First-principles data

Task: estimate the DFT (PBEsol) result for adsorbed atomic F on the (111) surface of Al (Fm-3m) (unreconstructed, with the B step (close-packed, with a triangular microfacet), on the vicinal (332) surface with terraces 13.1 Å wide, one F per 8.5 Å of step, with F at the step, bonded to 1 Al of the step's edge) (remark: converged only to about 0.04 eV).
Answer: change in work function (Φ − Φ_clean) 0.43 eV

Q: What does DFT (PBEsol) give for the Pb solute atom at the (111) surface of copper (Fm-3m, No. 225) (Pb substituting for a surface-layer Cu atom at the foot of the close-packed B-type step (triangular microfacet) on unreconstructed vicinal (332), terrace width 11.7 Å, one Pb per 7.6 Å of step) (remark: converged only to about 0.04 eV)?
A: The change in work function (Φ − Φ_clean) is 0.07 eV.

Task: estimate the DFT (PBEsol) result for the Sb solute atom at the (110) surface of molybdenum (Im-3m, No. 229) (surface: vicinal (5 4 -1), unreconstructed, step direction: [1-11], terrace width: 11.5 Å, coverage: 1 Sb per 8.1 Å of step, site: step-attached adatom) (remark: converged only to about 0.04 eV).
Answer: change in work function (Φ − Φ_clean) 0.04 eV